Simulation summary

rhombohedral Ba2TlSbO6 (R-3) was studied in DFT-r2SCAN, where its lowest optical phonon at the zone centre (negative if imaginary) equals 36.80 cm⁻¹.